We ran r2SCAN on C substituting for N (next to 3 V and 3 Zr) in ZrTiVN3 (P3m1) (16.7% C) and found that its density of states within about 0.4 eV of the Fermi level is 0.469 states/eV per atom.
When Mg₃Y₃PdAgAl (P-6) is calculated with HSE06 (remark: doubtful), the density of states within about 0.4 eV of the Fermi level is 0.533 states/eV per atom.
When ordered YSi₁.₅Ge₁.₅ (C2/m) is calculated with r2SCAN, the density of states within about 0.4 eV of the Fermi level is 0.326 states/eV per atom, the shear modulus (Hill average) is 60.68 GPa, the Young's modulus (Hill average) is 147.2 GPa, the Poisson's ratio (Hill average) is 0.213, the longitudinal speed of sound in a polycrystal is 5.756 km/s and the transverse speed of sound in a polycrystal is 3.477 km/s.
We ran r2SCAN on a Pt-on-Fe substitution (PtFe) in BaFe₂Al₉ (P6/mmm) (1-in-4 replacement) and found that its density of states within about 0.4 eV of the Fermi level is 0.411 states/eV per atom.
We ran HSE06 on La2IrPt3Si4 (P-4m2) and found that its density of states within about 0.4 eV of the Fermi level is 0.371 states/eV per atom.
When a Ta-on-Nb substitution (TaNb) in NbCoAl (I4mm) (1-in-9 replacement) is calculated with HSE03, the density of states within about 0.4 eV of the Fermi level is 0.375 states/eV per atom, the spin polarisation near the Fermi level is -10.83 %, the net spin moment of the cell is 15.18 μB and the largest spin moment on one atom is 1.715 μB.
When Cu substituting for Ni in UNi4Zn (F-43m) (1 in 16) is calculated with HSE06, the density of states within about 0.4 eV of the Fermi level is 0.663 states/eV per atom.
When a neutral vacant Ru site (VRu) (14-fold site) in Ta₄WRu₃ (I4/mmm) (32 atoms per supercell) is calculated with PBEsol, the density of states within about 0.4 eV of the Fermi level is 0.756 states/eV per atom.
When a neutral S self-interstitial (Sᵢ) in Mo₃S₃I (R-3) (28 atoms per supercell) is calculated with r2SCAN, the density of states within about 0.4 eV of the Fermi level is 0.459 states/eV per atom.
We ran optB88-vdW on a Ga-on-Zn substitution (GaZn) (4-fold site) in Ba₂Zn₃In₂ (C2/m) (1-in-12 replacement) and found that its density of states within about 0.4 eV of the Fermi level is 0.653 states/eV per atom.
When Sn₂Ge₅C (P1) is calculated with MGGAC, the density of states within about 0.4 eV of the Fermi level is 0.034 states/eV per atom.
When the neutral H interstitial (Hᵢ) in Zr₃C₂ (R-3m) (35 atoms per supercell) is calculated with PBEsol, the density of states within about 0.4 eV of the Fermi level is 0.521 states/eV per atom.